First-principles data

When Zr3PtN in Cmcm is calculated with r2SCAN, the mean Bader atomic volume of zirconium is 14.8 Å³, the mean Bader atomic volume of platinum is 28.4 Å³ and the mean Bader atomic volume of nitrogen is 12.8 Å³.